orthorhombic CaEuRh<sub>2</sub>Sn<sub>4</sub> [Amm2], 119Sn Mössbauer resonance
functional: r2SCAN
mean isomer shift δ with respect to CaSnO<sub>3</sub> or SnO<sub>2</sub>: 1.86 mm/s